C10H15N3O8 (P1) by DD-RSH-CAM -> calculated band gap 8.2 eV